Simulation summary

HSE06+MBD-FI (on r2SCAN+D3's structures) predicts that GaTeBr (Pnnm) (scheme: MBD-FI, parts: layers) has an exfoliation energy E_exf from HSE06 with the MBD-FI dispersion correction of 10.5 meV/Å^2.